First-principles data

Task: estimate the HSE result for the thallium indium gallium carbide Tl<sub>3</sub>In<sub>3</sub>Ga<sub>2</sub>C<sub>6</sub> (Pm) (remark: doubtful: it includes the strain energy of another functional's geometry).
Answer: energy of formation 1.18 eV per atom

Q: What does r²SCAN+SOC give for Ti2Ru3Ga (P4/mmm) (remark: doubtful: it includes the strain energy of another functional's geometry)?
A: The energy of formation is -0.74 eV per atom.

Task: estimate the r²SCAN result for gallium at the tin position (10-fold site) in Pt-Sn compound Pt<sub>2</sub>Sn<sub>3</sub> (P6<sub>3</sub>/mmc) (dopant: Ga, 4.17%).
Answer: lattice constant a 4.348 Å, lattice constant c 13.06 Å, mean distance from the doped site to its 10 nearest neighbours 2.990 Å and change in volume per atom -0.941 %

Task: estimate the r²SCAN result for a neutral native selenium interstitial in hafnium selenide Hf<sub>2</sub>Se<sub>3</sub> (P2<sub>1</sub>/m) (Se-rich case, periodic cell with 30 atoms).
Answer: defect formation energy 1.92 eV

Task: estimate the r²SCAN result for Pd3Al (Pm-3m).
Answer: density of states within about 0.4 eV of the Fermi level 0.682 states/eV per atom

Task: estimate the GGA-PBEsol result for Al<sub>3</sub>Ga<sub>3</sub>Sb<sub>2</sub>PAs<sub>3</sub> (Cm).
Answer: density 4.517 g/cm³, mean distance to the nearest neighbour 2.449 Å, lattice constant a 7.078 Å, lattice constant b 12.27 Å, lattice constant c 7.081 Å and β of the conventional cell 109.3 °

Q: What does Hartree-Fock give for the cesium molybdenum fluoride Cs<sub>2</sub>MoF<sub>5</sub> (P4/mmm)?
A: The largest spin moment on one atom is 2.723 μB.

Q: What does HSE give for the tantalum nickel aluminum germanide TaNi<sub>2</sub>AlGe<sub>2</sub> (I4mm)?
A: The energy of formation is -0.25 eV per atom.

Q: What does r²SCAN+SOC give for a free-standing 2D crystal of ordered Sn<sub>0.5</sub>Ge<sub>0.5</sub>Bi<sub>2</sub>Te<sub>4</sub>?
A: The calculated gap between filled and empty levels is 0.119 eV.

Task: estimate the HSE result for copper at the titanium position (site 2 of 2) in D024 Pt<sub>3</sub>Ti (P6<sub>3</sub>/mmc) (1/8 substitution) (remark: doubtful: it includes the strain energy of another functional's geometry).
Answer: substitution energy 3.08 eV

Q: What does GGA-PBEsol give for the (0 0 1) facet of vanadium monoboride (VB) (Pnma) (8.5-Å-thick slab)?
A: The surface energy is 4.45 J/m².

Q: What does r²SCAN+SOC give for ordered Ba<sub>0.75</sub>Ca<sub>0.25</sub> (P4/mmm)?
A: The volume is 59.6 Å³ per atom.

Q: What does r²SCAN give for the (1 1 1) facet of niobium ruthenium boride Nb<sub>2</sub>Ru<sub>6</sub>B (Fm-3m) (18.2-Å-thick slab)?
A: The density of states within about 0.2 eV of the Fermi level is 0.821 states/eV per atom.

Task: estimate the GAM result for a neutral native tungsten interstitial in zirconium tungsten nitride ZrWN<sub>2</sub> (P-6m2) (32-atom simulation cell, with respect to the elemental phases) (remark: doubtful: it includes the strain energy of another functional's geometry).
Answer: defect formation energy 3.86 eV

Task: estimate the HSE result for mercury at the gallium position in Sc-Ag-Ga compound Sc<sub>2</sub>Ag<sub>3</sub>Ga<sub>2</sub> (C2/m) (1/8 substitution).
Answer: substitution energy 0.77 eV

Task: estimate the BLYP result for the (11-20) facet of potassium bismuth selenide KBiSe<sub>2</sub> (R3m) (8.4-Å-thick slab) (remark: doubtful: it includes the strain energy of another functional's geometry).
Answer: surface energy 0.18 J/m²